| crystal | symmetry | case | theory | real part of the film's complex refractive index at 365 nm | 365 nm k value of the film |
|---|---|---|---|---|---|
| La6Al14Sn18Ge2Sb19 | P-3m1 | gap: HSE06, wavelength: 365, period: 100, width: 30, height: 150 | PBEsol, with independent particles | 3.54 | 3.34 |